Task: estimate the hybrid DFT (HSE06) result for a vacancy on the In sublattice (V_{In}) in monoclinic InGaZnO4 (indium gallium zinc oxide) (No. 10) (Ga and Zn ordered in rows, charge -1, spin 1, on the In site with 6 O at a mean 2.19 Å, about C2h symmetry, nucleus: Zn with 5 O at 1.96 to 2.21 Å, 2.02 Å from the atom with the most spin, mean of 2 alike) (remark: this charge is never the stable one).
Answer: ⁶⁷Zn quadrupolar coupling constant CQ -7.78 MHz, asymmetry parameter of the electric-field-gradient (EFG) tensor 0.54, Voronoi spin population of the atom 0.006 electrons, integrated s spin density inside the atomic PAW sphere -0.004 electrons, l = 1 component of the spin population in the atom's PAW sphere -0.004 electrons and d-orbital spin population in the atom's PAW sphere 0.014 electrons

Task: estimate the RPBE ΔSCF on r2SCAN+rVV10 geometries result for a surface Si atom (bonded to 4 Ni and Si, and to Cl of the adsorbate; 0.1 Å below the adsorbate-free surface's top heavy atom) beside intact adsorbed SiCl4 on bare NiSi (010) substrate (Pnma axes, b < a, c) (coverage 0.89 per nm²) (remark: its lab check passed, but had no case like this; the thin slab distorts; the surface is metastable, as it has a lower form; at best metastable, as a reacted form is lower).
Answer: Si 2p3/2 core-level binding energy relative to EF (calibrated against one experimental peak) 99.99 eV and Si 2p3/2 core-level shift with respect to the substrate line 0.31 eV

Task: estimate the B2GP-PLYP-D3(BJ)//ωB97X-D3(BJ) result for gaseous Al(iBu)Cl2 (name: dichloro(isobutyl)aluminium).
Answer: ionisation energy (vertical) 10.19 eV and adiabatic IE 9.26 eV

Task: estimate the ωB97M-V//ωB97X-D3(BJ) result for ion-pair production in the gas phase (e + Zr(NH2)3 → Zr(NH2)2⁺ + NH2⁻ + e) (remark: not checked against measurements).
Answer: reaction threshold energy from thermochemistry at 0 K 9.79 eV